When Co₂AlSi in Fm-3m (spins alternating (001) planes) is calculated with WC, the magnetic moment is 0.00 μ_B/atom. When Rb₂UBr₆ in Fm-3m (+4.5% biaxial strain in the (001) plane, other dimensions held) is calculated with v2-sregTM, the magnetic moment is 0.22 μ_B/atom. When Ti₂CoAl₃ in P6₃/mmc is calculated with DFT (r2SCAN), the magnetic moment is 0.45 μ_B/atom. When TiFeN in P4/nmm (spins parallel) is calculated with rVV10, the magnetic moment is 0.64 μ_B/atom. We ran DSH on TlAgMnSnBr6 in R3 and found that its magnetic moment is 0.50 μ_B/atom. We ran PBEsol+SOC on VSe₂ in P4₂/mnm and found that its magnetic moment is 0.08 μ_B/atom. When rock-salt PuBi is calculated with hybrid DFT (HSE06), the magnetic moment is 2.56 μ_B/atom. When NpNi2Ge2 in P4/mmm (+1% uniaxial strain along [001]) is calculated with DFT (LDA), the magnetic moment is 0.00 μ_B/atom.